Q: What does vdW-DF2 give for monoclinic Sb₂AsTeSe in No. 12 (remark: doubtful: it includes the strain energy of another functional's geometry)?
A: The Sb₂AsTe₂–Sb₂AsSe₂ mixing energy (C2/m endmembers as reference) is 13.14 meV atom⁻¹.